| Compound | Space group | Theory | Result |
|---|---|---|---|
| Na2S4O6·2H2O | C2 | DFT (r2SCAN) | bulk modulus B 19 GPa |
| Mn2RhC | P63/mmc | DFT (r2SCAN) | volume per atom 11.2 Å³/atom |